With RPBE, we obtain for Sn2CGe [No. 160] a calculated band gap of 0.00 eV.

Calculations on In4BrCl3 [No. 8] with DFT-r2SCAN yield a directionally averaged hole effective mass (harmonic mean) of 0.421 mₑ and an energy of mixing ΔE_mix (reference states: InBr and InCl, both in space group Cmcm) of 4.241 meV atom⁻¹.